First-principles data

Within GW (G₀W₀@r2SCAN), Cl6PbRb2 (space group #225) (start: r²SCAN) is found to have a theoretical electronic band gap of 3.4 eV. Ca8Ge (space group #225) was studied in r²SCAN, where its theoretical electronic band gap equals 0.0 eV. Within r2SCAN+rVV10, DyNaSe2 (space group #166) (remark: 4f levels left out) is found to have a theoretical electronic band gap of 2.2 eV. Ca2LiO4Y (space group #69) was studied in r²SCAN, where its theoretical electronic band gap equals 4.6 eV. Experiment gives As2O3 (phase not stated) a band gap of 4.0 eV (approximate value). As2O3 (space group #92) was studied in r2SCAN+D4, where its theoretical electronic band gap equals 3.9 eV. As measured, As2Zn3 (tetragonal) has a band gap of 0.93 eV (300 K). As2Zn3 (space group #41) was studied in HSE, where its theoretical electronic band gap equals 0.5 eV. In the lab, AgGaSe4Sn (tetragonal) shows a band gap of 1.7 eV. AgGaSe4Sn (space group #82) was studied in HSEsol, where its theoretical electronic band gap equals 1.8 eV. Within HSEsol, BrIPb (space group #62) is found to have a theoretical electronic band gap of 3.2 eV. Within GGA-PBE, P3Ti4 (space group #220) is found to have a theoretical electronic band gap of 0.0 eV. LaMgB8 (space group Pmmm) was studied in GGA-PBE, where its theoretical electronic band gap equals 0.0 eV. Within HSE, Ba2CaUO6 (space group Fm-3m) is found to have a theoretical electronic band gap of 4.2 eV. Within r²SCAN, ordered Fe2Te0.5Se2.5 (space group #1) is found to have a theoretical electronic band gap of 0.6 eV. BeIn2S4 (space group #82) was studied in TASK, where its theoretical electronic band gap equals 3.2 eV. When O2Si (phase not stated) is measured, the band gap is 9.0 eV (300 K). Within HSE, O2Si (space group #194) is found to have a theoretical electronic band gap of 7.3 eV. Bi2Sb4Se3Te6 (space group #164) was studied in r2SCAN+D4, where its theoretical electronic band gap equals 0.0 eV. Br6Cs2InSc (space group #187) was studied in r2SCAN+rVV10, where its theoretical electronic band gap equals 1.6 eV. Within r2SCAN+rVV10, AcBr7Sn2 (space group #9) is found to have a theoretical electronic band gap of 3.1 eV. sulvanite-type Cu3NbS4 was studied in r²SCAN, where its theoretical electronic band gap equals 1.8 eV. Ba2RaSb2 (space group #62) was studied in HSE, where its theoretical electronic band gap equals 0.8 eV. Ag2Ba2Hg5Pt10 (space group #5) was studied in HSE, where its theoretical electronic band gap equals 0.0 eV. In the lab, BrTe2 (phase not stated) shows an optical gap of 0.6 eV (powder, diffuse reflectance). BrTe2 (space group #12) was studied in rev-vdW-DF2, where its theoretical electronic band gap equals 0.4 eV. Measurements on GaN (P63mc) find a band gap of 3.39 eV (2H, direct). hexagonal GaN was studied in r²SCAN, where its theoretical electronic band gap equals 2.4 eV. Within r²SCAN, Li4AgSbS4 (space group P21/m) is found to have a theoretical electronic band gap of 0.5 eV. Ag5AsI2Se4 (space group #38) was studied in HSE, where its theoretical electronic band gap equals 1.1 eV. Within r²SCAN, Mg2Rh10H3 (space group P-3m1) is found to have a theoretical electronic band gap of 0.0 eV. Ba2BiGdO6 (space group #12) was studied in GGA-PBE, where its theoretical electronic band gap equals 1.7 eV. Within HSE, BaMg3TiN4 (space group Cm) is found to have a theoretical electronic band gap of 3.3 eV. Within r²SCAN, HgO4U (space group #65) is found to have a theoretical electronic band gap of 1.9 eV. Within r²SCAN, Ca2InPd2 (space group #15) is found to have a theoretical electronic band gap of 0.0 eV. CaLu2Se4 (space group #227) was studied in r2SCAN+rVV10, where its theoretical electronic band gap equals 2.6 eV. Within r2SCAN0, Cs2NaLiF4 (space group Amm2) is found to have a theoretical electronic band gap of 9.1 eV. Within r2SCANh, BaBi2HfO6 (space group #146) is found to have a theoretical electronic band gap of 3.4 eV.